Computed values

At the vdW-DF3-opt1 level, HfTiZn2 [Fm-3m] shows a ΔE_f of -0.22 eV/atom.
At the DFT-LDA level, AlScCs₂Te₄ [C2, no. 5] shows a directionally averaged hole effective mass (harmonic mean) of 0.830 m₀ and a ΔE_mix vs. C2/c CsAlTe₂ and C2/c CsScTe₂ of -24.24 meV/atom.
According to GFN1-xTB (tight binding), Ga₆InAs₇ [I4̄m2, no. 119] has a modulus of rigidity (Hill average) of 26.16 GPa, a Hill-averaged Young's modulus of 68.28 GPa, a C11 of 98.37 GPa, a C12 of 30.19 GPa, a C13 of 45.77 GPa and a C33 of 84.44 GPa.
According to MS-PBEl, Mn₃CrMo₂ [R3̄m, no. 166] (+0.5% biaxial strain in the (0001) plane) has a mean density of states in a window of roughly ±0.2 eV centred on E_F of 1.321 states/eV per atom, an E_strain of 0.512 meV/atom and a half-trace of the in-plane stress tensor (compression negative) of 2.021 GPa.
According to MACE-MPA-0 (machine-learned potential), AlNi₂Sc [P6₃/mmc, no. 194] has a volume per atom of 14.7 Å³ per atom.
According to r²SCAN+rVV10, FeNi2Te4 [C2/m] (+3% biaxial strain in the (001) plane, other dimensions held) has a net magnetization of 0.26 μB/atom.
At the DFT-LDA level, ordered AlAs₀.₅Sb₀.₅ [Pmn2₁, no. 31] (at 1.5 GPa) shows a calculated minimum vertical band gap of 0.662 eV.
At the SevenNet-0 (machine-learned potential) level, SnMoW [I4/mmm, no. 139] (at 3 GPa) (remark: doubtful: it relaxed to a cell whose proportions differ from the given one's by over 8%) shows a volume per atom of 19.1 Å³ per atom.
At the HISS level, AgLa₂C [R3̄m, no. 166] shows a volume per atom of 25.4 Å³ per atom.
At the DFT (PBEsol) level, LiO₈ [Cm, no. 8] (at 6 GPa) shows a volume per atom of 9.1 Å³ per atom.
According to optB88-vdW, B4 ZnO (-0.5% uniaxial strain along [1-100]) has an E_strain of 0.096 meV/atom and a σ (uniaxial, tension positive) of -0.529 GPa.
According to HSE12s, Ta8AlGaGe2 [P422] has a calculated band gap E_g of 0.00 eV.